{"compound": "tetragonal Rb₂NbCl₆", "space_group": "I4/mmm", "method": "r2SCAN+rVV10", "VB1–VB2 splitting in the spin channel of the VBM [eV]": 2.33}
{"compound": "trigonal Gd₆MnSi₂S₁₄", "space_group": "P3", "method": "r2SCAN meta-GGA", "VB1–VB2 splitting in the spin channel of the VBM [eV]": 0.00}
{"compound": "KCdNpCl6", "space_group": "P-31c", "method": "r2SCAN+rVV10", "VB1–VB2 splitting in the spin channel of the VBM [eV]": 0.00, "separation of the valence-band edges of the two spin channels [eV]": 2.79}
{"compound": "tetragonal Li₄Am(BO₃)₂", "space_group": "P4₂/mnm", "method": "r2SCAN meta-GGA", "VB1–VB2 splitting in the spin channel of the VBM [eV]": 0.00}